Computed values

* NiAu4Cu5 (P4/mmm), (110) surface, 8.2 Å film: r²SCAN (remark: doubtful) density of states N(E) averaged over approximately E<sub>F</sub> ± 0.2 eV 0.392 states/eV per atom